Computed values

LAK with a full core hole on r2SCAN geometries run on amorphous In-Ga-Zn oxide (In:Ga:Zn = 1:3:6), mean spectrum of 32 random O atoms, defect-free, 1 eV broadening, energy scale calibrated to ZnO's measured peak (remark: not checked against measurements; a learned potential made the glass) finished: peak cross-section of the O K-edge absorption (the only peak) = 0.96 Mb
LAK with a full core hole on r2SCAN geometries run on low-density amorphous InGaZnO4 (5.53 g/cm³), O atom (neighbours Ga at 1.84 Å (which has 3 O), Zn at 1.94 Å (4 O), Zn at 1.95 Å (4 O), Zn at 2.36 Å (5 O); 3.33 Å from the defect) at an O vacancy (charge 0; the missing O was bonded to 2 Ga and 3 Zn; nearest metals Zn at 1.7 Å, Ga at 1.7 Å, Ga at 2.3 Å, Zn at 2.4 Å and Zn at 2.5 Å), broadened by 1 eV, energy scale aligned to the experimental peak of ZnO (remark: not checked against measurements; a learned potential made the glass) finished: peak cross-section of the O K-edge absorption (1st of 2 peaks) = 1.02 Mb, peak cross-section of the O K-edge absorption (2nd of 2 peaks) = 0.76 Mb
LAK with a full core hole on r2SCAN geometries run on amorphous In-Ga-Zn oxide (In:Ga:Zn = 1:3:2), O atom (neighbours Ga at 1.94 Å (which has 4 O), Ga at 1.94 Å (4 O), Zn at 2.11 Å (4 O), In at 2.24 Å (5 O); 3.72 Å from the defect) at an O vacancy (charge +2; the missing O was bonded to 2 In, 1 Ga and 1 Zn; nearest metals Ga at 2.1 Å, In at 2.3 Å, Zn at 2.5 Å, In at 2.7 Å and Ga at 3.6 Å), 1 eV broadening, energy scale calibrated to ZnO's measured peak (remark: not checked against measurements; a learned potential made the glass; includes a lasting rearrangement of the glass) finished: peak cross-section of the O K-edge absorption (1st of 3 peaks) = 1.29 Mb, peak cross-section of the O K-edge absorption (2nd of 3 peaks) = 0.82 Mb, peak cross-section of the O K-edge absorption (3rd of 3 peaks) = 0.42 Mb
LAK with a full core hole on r2SCAN geometries run on non-crystalline In-Ga oxide of metal composition In:Ga = 1:1, O atom (neighbours In at 2.09 Å (which has 6 O), In at 2.10 Å (6 O), In at 2.13 Å (5 O)), no defects, quench #3, broadening = 1 eV, energy calibrated to expt. ZnO peak (remark: not checked against measurements; a learned potential made the glass) finished: peak cross-section of the O K-edge absorption (1st of 3 peaks) = 1.19 Mb, peak cross-section of the O K-edge absorption (2nd of 3 peaks) = 0.81 Mb, peak cross-section of the O K-edge absorption (3rd of 3 peaks) = 0.48 Mb
r2SCAN with a full core hole run on amorphous InGaZnO_x (In/Ga/Zn molar ratio 1/1/2), O atom (neighbours Ga at 1.82 Å (which has 4 O), Zn at 1.90 Å (5 O), Zn at 2.03 Å (4 O), Zn at 2.22 Å (5 O)), no defects, quench #4, broadening = 1 eV, energy calibrated to expt. ZnO peak (remark: not checked against measurements; a learned potential made the glass) finished: peak cross-section of the O K-edge absorption (1st of 3 peaks) = 0.96 Mb, peak cross-section of the O K-edge absorption (2nd of 3 peaks) = 0.95 Mb, peak cross-section of the O K-edge absorption (3rd of 3 peaks) = 0.42 Mb
r2SCAN with half a core hole run on amorphous InGaZnO_x (In/Ga/Zn molar ratio 2/1/1), O atom (neighbours Ga at 2.01 Å (which has 5 O), In at 2.03 Å (4 O), In at 2.27 Å (5 O), In at 2.27 Å (5 O); 2.59 Å from the defect) at an O vacancy (charge 0; the missing O was bonded to 4 In; nearest metals In at 1.7 Å, In at 1.9 Å, In at 2.4 Å, In at 2.7 Å and In at 3.6 Å), broadened by 1 eV, energy scale aligned to the experimental peak of ZnO (remark: not checked against measurements; a learned potential made the glass) finished: peak cross-section of the O K-edge absorption (1st of 3 peaks) = 0.85 Mb, peak cross-section of the O K-edge absorption (2nd of 3 peaks) = 1.02 Mb, peak cross-section of the O K-edge absorption (3rd of 3 peaks) = 0.91 Mb
r2SCAN with a full core hole run on amorphous InGaZnO_x (In/Ga/Zn molar ratio 1/2/1), O atom (neighbours Ga at 1.85 Å (which has 4 O), Ga at 1.97 Å (5 O), In at 2.10 Å (5 O)), no defects, quench #2, broadening = 1 eV, energy calibrated to expt. ZnO peak (remark: not checked against measurements; a learned potential made the glass) finished: peak cross-section of the O K-edge absorption (1st of 2 peaks) = 0.90 Mb, peak cross-section of the O K-edge absorption (2nd of 2 peaks) = 1.12 Mb
LAK with a full core hole on r2SCAN geometries run on amorphous InGaZnO_x (In/Ga/Zn molar ratio 4/1/1), O atom (neighbours Ga at 1.82 Å (which has 4 O), In at 2.06 Å (4 O), In at 2.08 Å (6 O)), no defects, quench #2, broadening = 1 eV, energy calibrated to expt. ZnO peak (remark: not checked against measurements; a learned potential made the glass) finished: peak cross-section of the O K-edge absorption (1st of 3 peaks) = 0.93 Mb, peak cross-section of the O K-edge absorption (2nd of 3 peaks) = 1.00 Mb, peak cross-section of the O K-edge absorption (3rd of 3 peaks) = 0.43 Mb
r2SCAN with half a core hole run on amorphous InGaZnO_x (In/Ga/Zn molar ratio 5/1/6), O atom (neighbours Zn at 1.97 Å (which has 4 O), Zn at 2.06 Å (5 O), In at 2.09 Å (6 O)), no defects, quench #3, broadening = 1 eV, energy calibrated to expt. ZnO peak (remark: not checked against measurements; a learned potential made the glass) finished: peak cross-section of the O K-edge absorption (1st of 5 peaks) = 0.92 Mb, peak cross-section of the O K-edge absorption (2nd of 5 peaks) = 1.13 Mb, peak cross-section of the O K-edge absorption (3rd of 5 peaks) = 0.82 Mb, peak cross-section of the O K-edge absorption (4th of 5 peaks) = 0.58 Mb, peak cross-section of the O K-edge absorption (5th of 5 peaks) = 0.43 Mb
LAK with a full core hole on r2SCAN geometries run on amorphous In-Ga-Zn oxide (In:Ga:Zn = 4:2:3), O atom (of a hydroxyl; neighbours In at 2.22 Å (which has 6 O), In at 2.29 Å (6 O), In at 2.36 Å (7 O); H at 0.971 Å; 0.97 Å from the defect) at interstitial H (charge +1; as a hydroxyl; nearest metals In at 2.7 Å, Ga at 2.7 Å, In at 2.8 Å, In at 2.8 Å and Ga at 3.2 Å), 1 eV broadening, energy scale calibrated to ZnO's measured peak (remark: not checked against measurements; a learned potential made the glass) finished: peak cross-section of the O K-edge absorption (1st of 2 peaks) = 1.79 Mb, peak cross-section of the O K-edge absorption (2nd of 2 peaks) = 0.83 Mb
r2SCAN with a full core hole run on non-crystalline In-Ga oxide of metal composition In:Ga = 3:1, O atom (neighbours In at 2.13 Å (which has 6 O), In at 2.16 Å (6 O), In at 2.16 Å (6 O), In at 2.18 Å (6 O)), no defects, quench #1, broadening = 1 eV, energy calibrated to expt. ZnO peak (remark: not checked against measurements; a learned potential made the glass) finished: peak cross-section of the O K-edge absorption (1st of 2 peaks) = 1.28 Mb, peak cross-section of the O K-edge absorption (2nd of 2 peaks) = 0.97 Mb
LAK with a full core hole on r2SCAN geometries run on amorphous Ga2O3, O atom (neighbours Ga at 1.87 Å (which has 4 O), Ga at 1.90 Å (4 O), Ga at 1.92 Å (4 O); 2.81 Å from the defect) at an O vacancy (charge 0; the missing O was bonded to 3 Ga; nearest metals Ga at 1.5 Å, Ga at 1.6 Å, Ga at 2.2 Å, Ga at 3.4 Å and Ga at 3.5 Å), 1 eV broadening, energy scale calibrated to ZnO's measured peak (remark: not checked against measurements; a learned potential made the glass) finished: peak cross-section of the O K-edge absorption (1st of 2 peaks) = 1.55 Mb, peak cross-section of the O K-edge absorption (2nd of 2 peaks) = 0.92 Mb
r2SCAN with half a core hole run on amorphous InGaZnO_x (In/Ga/Zn molar ratio 2/2/1), O atom (neighbours Ga at 1.83 Å (which has 4 O), Ga at 1.87 Å (4 O), In at 2.32 Å (6 O)), no defects, quench #1, broadening = 1 eV, energy calibrated to expt. ZnO peak (remark: not checked against measurements; a learned potential made the glass) finished: peak cross-section of the O K-edge absorption (1st of 3 peaks) = 0.84 Mb, peak cross-section of the O K-edge absorption (2nd of 3 peaks) = 1.23 Mb, peak cross-section of the O K-edge absorption (3rd of 3 peaks) = 0.49 Mb
r2SCAN with a full core hole run on amorphous InGaZnO_x (In/Ga/Zn molar ratio 1/1/4), O atom (neighbours Ga at 1.83 Å (which has 4 O), Zn at 1.98 Å (4 O), In at 2.14 Å (5 O)), no defects, quench #3, broadening = 1 eV, energy calibrated to expt. ZnO peak (remark: not checked against measurements; a learned potential made the glass) finished: peak cross-section of the O K-edge absorption (1st of 5 peaks) = 0.94 Mb, peak cross-section of the O K-edge absorption (2nd of 5 peaks) = 1.00 Mb, peak cross-section of the O K-edge absorption (3rd of 5 peaks) = 0.87 Mb, peak cross-section of the O K-edge absorption (4th of 5 peaks) = 0.46 Mb, peak cross-section of the O K-edge absorption (5th of 5 peaks) = 0.45 Mb
LAK with a full core hole on r2SCAN geometries run on amorphous InGaZnO_x (In/Ga/Zn molar ratio 10/1/1), O atom (neighbours Zn at 1.98 Å (which has 5 O), In at 2.13 Å (6 O), In at 2.15 Å (6 O), In at 2.22 Å (7 O)), no defects, quench #3, broadening = 1 eV, energy calibrated to expt. ZnO peak (remark: not checked against measurements; a learned potential made the glass) finished: peak cross-section of the O K-edge absorption (1st of 2 peaks) = 0.96 Mb, peak cross-section of the O K-edge absorption (2nd of 2 peaks) = 0.71 Mb
LAK with a full core hole on r2SCAN geometries run on amorphous InGaZnO_x (In/Ga/Zn molar ratio 2/1/2), O atom (neighbours Ga at 1.91 Å (which has 5 O), Zn at 1.94 Å (4 O), In at 2.07 Å (6 O)), no defects, quench #1, broadening = 1 eV, energy calibrated to expt. ZnO peak (remark: not checked against measurements; a learned potential made the glass) finished: peak cross-section of the O K-edge absorption (1st of 3 peaks) = 1.07 Mb, peak cross-section of the O K-edge absorption (2nd of 3 peaks) = 0.63 Mb, peak cross-section of the O K-edge absorption (3rd of 3 peaks) = 0.56 Mb
r2SCAN with half a core hole run on non-crystalline In-Zn oxide of metal composition In:Zn = 1:3, O atom (neighbours Zn at 2.04 Å (which has 4 O), Zn at 2.04 Å (5 O), In at 2.14 Å (6 O), In at 2.16 Å (6 O)), no defects, quench #3, broadening = 1 eV, energy calibrated to expt. ZnO peak (remark: not checked against measurements; a learned potential made the glass) finished: peak cross-section of the O K-edge absorption (the only peak) = 1.22 Mb
r2SCAN with half a core hole run on amorphous In-Zn oxide (In:Zn = 1:1), O atom (neighbours Zn at 2.04 Å (which has 4 O), Zn at 2.07 Å (4 O), In at 2.15 Å (5 O), In at 2.21 Å (6 O); 2.74 Å from the defect) at an O vacancy (charge 0; the missing O was bonded to 2 In and 2 Zn; nearest metals Zn at 1.6 Å, In at 2.0 Å, Zn at 2.1 Å, In at 2.3 Å and Zn at 3.4 Å), 1 eV broadening, energy scale calibrated to ZnO's measured peak (remark: not checked against measurements; a learned potential made the glass; it may ionize in a larger cell) finished: peak cross-section of the O K-edge absorption (1st of 2 peaks) = 0.85 Mb, peak cross-section of the O K-edge absorption (2nd of 2 peaks) = 1.10 Mb
r2SCAN with half a core hole run on amorphous In-Ga-Zn oxide (In:Ga:Zn = 5:1:3), O atom (neighbours In at 2.08 Å (which has 5 O), In at 2.16 Å (6 O), In at 2.19 Å (5 O), In at 2.33 Å (6 O); 2.54 Å from the defect) at an O vacancy (charge 0; the missing O was bonded to 3 In and 1 Zn; nearest metals Zn at 1.6 Å, In at 2.0 Å, In at 2.2 Å, In at 2.4 Å and In at 3.6 Å), 1 eV broadening, energy scale calibrated to ZnO's measured peak (remark: not checked against measurements; a learned potential made the glass; it may ionize in a larger cell) finished: peak cross-section of the O K-edge absorption (1st of 3 peaks) = 0.99 Mb, peak cross-section of the O K-edge absorption (2nd of 3 peaks) = 0.83 Mb, peak cross-section of the O K-edge absorption (3rd of 3 peaks) = 0.76 Mb
r2SCAN with half a core hole run on amorphous InGaZnO_x (In/Ga/Zn molar ratio 3/1/2), O atom (neighbours Zn at 1.90 Å (which has 4 O), In at 2.05 Å (5 O), In at 2.06 Å (6 O)), no defects, quench #1, broadening = 1 eV, energy calibrated to expt. ZnO peak (remark: not checked against measurements; a learned potential made the glass) finished: peak cross-section of the O K-edge absorption (1st of 5 peaks) = 1.03 Mb, peak cross-section of the O K-edge absorption (2nd of 5 peaks) = 0.75 Mb, peak cross-section of the O K-edge absorption (3rd of 5 peaks) = 0.79 Mb, peak cross-section of the O K-edge absorption (4th of 5 peaks) = 0.75 Mb, peak cross-section of the O K-edge absorption (5th of 5 peaks) = 0.50 Mb
LAK with a full core hole on r2SCAN geometries run on In2O3 in the amorphous state, O atom (neighbours In at 2.07 Å (which has 6 O), In at 2.10 Å (6 O), In at 2.17 Å (6 O)), no defects, quench #4, broadening = 1 eV, energy calibrated to expt. ZnO peak (remark: not checked against measurements; a learned potential made the glass) finished: peak cross-section of the O K-edge absorption (1st of 3 peaks) = 0.82 Mb, peak cross-section of the O K-edge absorption (2nd of 3 peaks) = 0.89 Mb, peak cross-section of the O K-edge absorption (3rd of 3 peaks) = 0.30 Mb